[r2SCAN+U] Ni5SnO8 in Cmmm: atomic volume = 10.5 A^3/atom